DFT results

Formula & Symmetry & System & Functional & Remark & EA [eV] \\
\hline
ordered LiTe$_{0.5}$S$_{1.5}$ (010) & P2$_{1}$/c & slab thickness = 5.7 Å & DFT (LDA) & - & 3.6 \\
Rb2ZrCl4Br2 & C2/m & (010) surface, 3.6 Å film & DFT (LDA) & - & 3.7 \\
TlO$_{3}$Cl (11-20) & R3m & slab thickness = 11.9 Å & DFT (LDA) & - & 3.0 \\
ordered Mg$_{0.5}$Zn$_{0.5}$O (010) & Pmc2$_{1}$ & slab thickness = 5.6 Å & DFT-PBEsol & - & 3.4 \\
IrSiTe (010) & P2$_{1}$/c & slab thickness = 12.5 Å & WC & - & 4.8 \\
ZrSSe & P2/m & two-dimensional crystal, 4L & HSE06+D3 & - & 5.3 \\
AgInHfS3 & Cmcm & (110) surface, 10.5 Å film & DFT-PBEsol & - & 4.4 \\
cadmium zinc selenide Cd$_{5}$ZnSe$_{6}$ & P31m & (10-10)-oriented surface, slab thickness = 6.4 Å & DFT-HSE06 & - & 3.7 \\
orthorhombic GdCrO$_{3}$ (100) & - & slab thickness = 11.0 Å & DFT-r2SCAN & not the ground state & 3.2 \\
Li2ZrO3 & Cmmm & (010) surface, 19.0 Å film & HSE12s & - & 1.7 \\
IrPTe (001) & Pbca & slab thickness = 6.1 Å & r2SCAN+SOC & - & 4.2 \\
ordered Mg$_{0.5}$Hg$_{0.25}$Zn$_{0.25}$S (100) & I-42m & slab thickness = 11.3 Å & HISS+SOC & - & 3.5 \\